| crystal | symmetry | system | method | remark | result |
|---|---|---|---|---|---|
| anatase titania | I41/amd | titanium vacancy defect (Vac_Ti), charge -1, spin 1/2, about Cs symmetry, nucleus: Ti with 6 O at 1.85 to 2.04 Å, 2.04 Å from the atom with the most spin | PBEsol on HSE06 geometries | this charge is never the stable one; the state is in doubt | ⁴⁷Ti Fermi contact term a_iso 2.80 MHz; A_dip(⁴⁷Ti) (A∥ = A_iso + 2A_dip) 0.41 MHz; ⁴⁷Ti quadrupolar coupling constant 47.8 MHz; site spin magnetisation (Voronoi-cell integration) -0.014 electrons |
| aqueous cleavage of the Si-O bond of Si(OH)2-O in the ring Si(OH)2O(Si(OH)2O) (a cluster model of strained SiO2) by water (helped by H3PO4) | - | 3 additional explicit water molecules, 1 M etchant, associative mechanism | ωB97M-V/C-PCM//B3LYP-D4 | this method missed its lab check; in ωB97M-V/SMD it lies below a neighboring minimum, so is no barrier from that side | Gibbs energy ΔG of transition state 2 (transfer of hydrogen) relative to the infinitely separated reactants at 25 °C 31.8 kJ/mol; free energy of the third transition state (Si-O bond breaking with hydrogen transfer) with respect to the isolated reactants at 25 °C 15.3 kJ/mol |
| the aqueous equilibrium [Ir(NH3)(H2O)5]³⁺ + NH3 ⇌ [Ir(NH3)2(H2O)4]³⁺ + H2O | - | - | ωB97M-V/C-PCM//B3LYP-D4 with no outer waters | the same calculation in ωB97M-V/SMD missed its lab check | log10 K_assoc at T = 25 °C 15.9 |
| the gas-phase dissociative electron attachment e⁻ + ZrF4(CO) → ZrF3(CO) + F⁻ | - | - | B2GP-PLYP-D3(BJ)//ωB97X-D3(BJ) | not checked against measurements | reaction threshold energy from thermochemistry at 0 K 3.14 eV |
| NiAs-type rhodium monotelluride | - | monocrystalline with (0001) top facet, current flow along [11-20], zero surface specularity | r²SCAN + a Boltzmann size-effect model | not checked against measurements; its bulk resistivity comes from a calculation that missed its lab check | 295 K resistivity of a 5 nm-thick film 47.4 μΩ·cm; 295 K resistivity of a 10 nm-thick film 37.0 μΩ·cm; 295 K resistivity of a 20 nm-thick film 32.1 μΩ·cm |
| isolated neutral O–Na diatomic system | - | energy: CM frame, scattering: classical, potential: repulsive part, state: lowest found | scalar-relativistic r²SCAN | not checked against measurements | MTCS at 100 eV 1.66 Å²; MTCS at 300 eV 0.868 Å²; MTCS at 1000 eV 0.379 Å²; MTCS at 3000 eV 0.140 Å² |
| MoSi2 (moly disilicide) | I4/mmm | sodium-for-silicon substitution (Na_Si) | PBEsol on r²SCAN geometries | not checked against measurements; may not be converged with the cell's size | defect formation energy of dissolved Na, chemical potentials fixed by bulk Na and bulk Si 3.63 eV |
| O-deficient site (V_O) with added S close to the a-Al2O3/a-InGa3Zn2O8 interface | - | 0.3 Å into the a-InGa3Zn2O8 from interface 1 | hybrid DFT (HSE06) | one site in one model; shallow levels aren't counted; includes a wider rearrangement of the stack | thermodynamically stable charge state with E_F at the valence band maximum of amorphous InGa3Zn2O8 4 e; most stable charge state when E_F lies at the CBM of a-InGa3Zn2O8 0.00 e |
| HfO2:Ba (Pca2₁, 3.12% cation-site substitution, 1.56% of O sites vacant for charge balance) | - | no applied stress, one quasirandom Hf31BaO63 supercell, single-domain homogeneous reversal by way of the T phase (P4_2/nmc) | r²SCAN+rVV10 | not checked against measurements | barrier height for polarization switching 85.6 meV per formula unit; energy of the switched state referenced to the as-built state, dopants staying on the same sites 53.6 meV per formula unit; half of the polarisation reversal 2P_s along the c-axis 48.6 μC/cm2 |
| amorphous InZnO_x (In/Zn = 1/3) | - | In atom (bonded to 6 O; 2.72 Å from the defect) at interstitial H (charge -1; as a hydroxyl; nearest metals Zn at 2.3 Å, Zn at 2.5 Å, Zn at 2.6 Å, In at 2.7 Å and Zn at 3.0 Å) | LAK on r²SCAN geometries | such values missed their lab check, which had only other elements; a learned potential made the glass; it may ionize in a larger cell; metals trap two of the electrons, and in HSE06 such forms are almost never as stable as charge +1 | C_Q (e²qQ/h) of ¹¹⁵In 134 MHz |
| the aqueous cleavage of the Si-N bond of SiF3-NHSiH3 (a cluster model of silicon nitride) by water (helped by F⁻) | - | 3 further explicit waters, etchant at 1 mol/L, associative path | PBE0-D3(BJ)/SMD//B3LYP-D4 | this method missed its lab check; the change with temperature is unreliable; another path, with a much lower barrier, may be taken instead; ωB97M-V's Si-N barriers are far below those from measured etch rates | decadic logarithm of the Eyring–Polanyi rate per bond in s⁻¹ at 80 °C with etchant at 1 mol dm⁻³ 2.9 |
| [Mn(C2H3O2)(H2O)4]⁺ in aqueous solution | - | distorted octahedral, sextet, ligand bound by 2 carboxyl O; ligand, in any protonation state: acetate | ωB97M-V/SMD//B3LYP-D4 with no outer waters | - | intrinsic atomic orbital (IAO) charge of the Mn atom 1.46 e; intrinsic atomic orbital charge on the acetate ligand -0.80 e; average IAO charge per water ligand 0.09 e; q_IAO(most positive H) 0.437 e; net spin population (α − β) on Mn 4.81 |
| gas-phase reaction HN(CH3)2 + Si(OCH3)(OSiH3)3 → CH3OH + Si(OSiH3)3(N(CH3)2) | - | second reactant: a molecular model of a methoxy group; surface modeled: silica | PW6B95-D3(BJ)//ωB97X-D3(BJ) | not checked against measurements | 298 K reaction enthalpy 44.0 kJ/mol |
| Cu (copper) | Fm-3m | substitutional-interstitial Mg-C pair (Mg on the Cu site), 2.12 Å pair in a 108-site cell, 4 host atoms common to both first shells, C–Cu coordination number 5 | DFT (r2SCAN) | - | minimum C-Cu distance 1.85 Å |
| La–Ce co-doped polar o-phase Hf0.5Zr0.5O2 (Pca2_1) with La on 6.25% and Ce on 3.12% of cation sites, compensated by vacancies on 1.56% of O sites | - | stress-free, Zr15Hf14La2CeO63 SQS supercell, one configuration | DFT-PBEsol | not checked against measurements | unit-cell edge length a 5.273 Å; cell length b 5.073 Å; c-axis length 5.124 Å |
| Al adatom on the Al/Au-terminated (10-1) surface of P21/m AuAl | - | ideal truncation of the bulk, most favorable termination, lattice angle β = 92° | DFT-PBEsol | the same calculation in r2SCAN missed its lab check on pure metals' adatoms; may depend on the cell's size; this ideal face wouldn't be stable in equilibrium | energy barrier to migration parallel to [010] 0.17 eV |
| B2 RhLu | - | - | r²SCAN + Boltzmann transport with electron-phonon scattering | this method missed its lab check; may not be converged | ρ_ph(295 K) 3.38 μΩ·cm; electron mean free path λ at 295 K, from the ρλ product and the phonon-limited resistivity 44.2 nm |
| Ni3Si | Pm-3m | interstitial Si, having pushed one Ni off its site | DFT (r2SCAN) | - | relaxation volume in a 216-site supercell 21.0 Å^3; shortest defect–Ni distance 2.09 Å; QTAIM charge of the Si defect atom 0.79 e |
| the reaction CHC(CH)O* → CHC(C)O* + H* on Ru(10-15) | - | - | RPBE//rev-vdW-DF2 | - | activation energy from the adsorbed reactant 0.54 eV |
| O vacancy near the amorphous Al2O3/amorphous InGaZnO4 interface | - | 6.4 Å into the amorphous InGaZnO4 from interface 1, total charge +2, reaction: H in the O vacancy + H on a nearby anion → the vacancy + H2 | r²SCAN + transition-state theory with a kT/h prefactor | one path at one site in one model; not checked against measurements | log₁₀ of the forward reaction rate (s⁻¹) including zero-point energy at 125 °C 8.9; log₁₀ of the forward reaction rate (s⁻¹) including zero-point energy at 400 °C 10.8; common logarithm of the zero-point-corrected back-reaction rate in s⁻¹ at 125 °C 7.3; common logarithm of the zero-point-corrected back-reaction rate in s⁻¹ at 400 °C 9.8 |
| ring-C6 adsorbed on Si-terminated PtSi(011) (axes b < a < c) | - | ring-C6: a ring of bare carbon atoms | optB88-vdW//rev-vdW-DF2 | the same calculation in rev-vdW-DF2 missed its lab check | formation energy relative to CH4(g) and H2(g) 12.87 eV |
| the gas-phase reaction Al(dmap)(CH3)2 → Al(CH3N(CH2)CH2CH(CH3)O)(CH3) + CH4 | - | dmap: 1-dimethylamino-2-propoxide | transition-state theory on ωB97M-V//PBE0-D3(BJ) with Lindemann falloff | this method missed its lab check on main-group rates | common logarithm of the gas-phase rate coefficient in s⁻¹ at 300 °C, N2 pressure 100 Pa -9.7 |
| gaseous SO2Br⁻ | - | singlet, anion of: bromodioxosulfur | ωB97X-D3(BJ) | - | harmonic vibrational frequency of mode 1 of 6 (ascending order) 131 cm^-1; harmonic vibrational frequency of mode 2 of 6 (ascending order) 175 cm^-1; harmonic vibrational frequency of mode 3 of 6 (ascending order) 342 cm^-1; harmonic vibrational frequency of mode 4 of 6 (ascending order) 545 cm^-1; harmonic vibrational frequency of mode 5 of 6 (ascending order) 1175 cm^-1; harmonic vibrational frequency of mode 6 of 6 (ascending order) 1328 cm^-1 |
| reaction of an adsorbed chlorine atom with Si2H6* to produce surface-bound SiH3SiH2 and HCl species on the Si-terminated C49-TiSi2(021) facet (unit cell with a < c < b) | - | - | optB88-vdW//rev-vdW-DF2 | not checked against measurements | reaction energy relative to isolated adsorbed species, without coadsorbate interactions 0.60 eV |
| In(NMe2)3 adsorbed on bare amorphous InGaZnO4 | - | molecular adsorption, coverage 0.86 nm⁻² | r²SCAN+rVV10 | not checked against measurements; one small patch, and a learned potential made the glass; counts from the monomer, though the vapour can be largely dimers | adsorption energy (negative if bound) -4.78 eV |
| BPSG with an atomic ratio B:P:Si = 3:2:14 (modeled as Si28B6P4O75) | - | reaction P=O + HF → P(F)-OH of one molecule with one P=O bond, at one 1.45 Å bond picked as typical, with the attacked P bonded to O at 1.45, O at 1.57, O at 1.57 and O at 1.58 Å, and the double bond's O to P at 1.45 Å, the 2nd of 2 such | PBE0-D3(BJ) on r²SCAN+rVV10 geometries | not checked against measurements; the glass is a bond-switching model | relative energy ΔE of the reactant complex (free gas + empty glass = 0) -0.78 eV |
| amorphous InZnO_x (In/Zn = 1/2) | - | In atom (neighbours O at 2.18, 2.21, 2.24 and 2.36 Å; H at 2.04 Å; nearest metal Zn at 2.98 Å; 2.04 Å from the defect) with the most spin in its sphere at an O vacancy holding one H (charge 0; as H on metal; the missing O was bonded to 1 In and 2 Zn; nearest metals Zn at 1.8 Å, Zn at 2.0 Å, In at 2.1 Å, In at 3.2 Å and Zn at 3.3 Å) | HSE06 on r²SCAN geometries | a learned potential made the glass; it may ionize in a larger cell; this form is never the stable one in HSE06 | integrated s spin density within the atom's PAW sphere 0.092 electrons; p spin population ρ_p inside the atom's PAW sphere 0.040 electrons; d-orbital spin population in the atom's PAW sphere 0.008 electrons |
| SiO2 (silicon dioxide) | P3121 | α-quartz phase, sheared on the (01-11) plane in the [-12-1-3] direction, remaining stresses relaxed to zero | DFT (r2SCAN) | this method missed its lab check; another distortion may set in much earlier; the indices depend on the axes' setting, which may be turned 180° about c from the usual one | τ_ideal (true shear stress, first peak) 15.5 GPa; normalized ideal shear strength τ_max/G 0.437 |
| amorphous Al2O3 with 7.2 OH/nm² | - | reaction Mo(MeCp)(CO)2(NO) → Mo(MeCp)(CO)(NO)* + CO (Mo(MeCp)(CO)2(NO) = dicarbonyl(methylcyclopentadienyl)(nitrosyl)molybdenum) at a full inhibitor layer of aniline (bound by aniline + OH* → C6H6N* + H2O; 4.5 per nm²), at a gas pressure of 10 Pa, in a 1.11 nm² simulation cell | transition-state theory on HSE06-D3(BJ)//r²SCAN+rVV10 | not checked against measurements; a structure isn't fully relaxed; a surface atom is drawn up, over an unknown barrier; from a constrained structure, not a true saddle; one patch of a glass that a learned potential made; the final products' energy is unknown; the slab has a lower form; with estimated vibrations | log10 of the net rate per site in s⁻¹ at 150 °C, ignoring competing reactions -73.8; log10 of the net rate per site in s⁻¹ at 250 °C, ignoring competing reactions -60.2; log10 of the net rate per site in s⁻¹ at 350 °C, ignoring competing reactions -50.9 |
| monoclinic (P21/c) ZrO2 with Ca on 3.12% of the cation sites and compensating vacancies on 1.56% of the O sites | - | clamped to the polar phase's (111) plane at +2% biaxial strain, in its own lowest orientation, one quasi-random Zr31CaO63 cell | r²SCAN+rVV10 | not checked against measurements | mean static k value at fixed strain 21.0; static ε^S_33 in the film frame, long axis at ~55° and twofold axis at ~55° to the film normal, normal within the obtuse monoclinic angle 22.0; ⟨ε_∞⟩ 4.96; lowest principal static dielectric constant at constant strain 18.1; middle principal static relative permittivity at fixed strain 22.1; largest eigenvalue of the static dielectric tensor at fixed strain 22.8 |
| Pd | Fm-3m | solute Cd on the (111) surface, unreconstructed, with the B step (close-packed, with a triangular microfacet), on the vicinal (332) surface with terraces 12.7 Å wide, one Cd per 8.2 Å of step | DFT-PBEsol | not checked against measurements | terrace-to-step segregation energy (lowest-energy site on each, positive for enrichment at steps) 0.20 eV; shift in step-edge energy per unit length for terrace-to-step transfer of cadmium -24 meV/Å; log10 of the step-to-terrace site occupancy ratio (most stable site of each, dilute Boltzmann estimate at 25 °C) 3.3; log10 of the step-to-terrace site occupancy ratio (most stable site of each, dilute Boltzmann estimate at 200 °C) 2.1; log10 of the step-to-terrace site occupancy ratio (most stable site of each, dilute Boltzmann estimate at 400 °C) 1.5 |
| breaking of the Si–O bond by aqueous H3PO4 in a Si(OSiH3)2(NH2)-OSiH3 cluster representing silicon oxynitride | - | 3 additional explicit water molecules, 1 M etchant, associative mechanism | ωB97M-V/C-PCM//B3LYP-D4 | this method missed its lab check | Gibbs free energy of association of the separated reactants into the reactant complex at 25 °C 14.5 kJ/mol; Gibbs free energy of the first transition state (Si-O bond formation and H transfer) relative to the separated reactants at 25 °C 55.0 kJ/mol; free energy of intermediate 1 (adduct) at 25 °C with respect to the separated reactants -22.6 kJ/mol; ΔG_TS2 relative to the free reactants (Si-O bond forming, T = 25 °C) 27.7 kJ/mol; G(INT2, adduct) − G(separated reactants) at 25 °C 1.5 kJ/mol; relative free energy of TS3 (3 H transfers, 25 °C, isolated reactants = 0) 23.7 kJ/mol |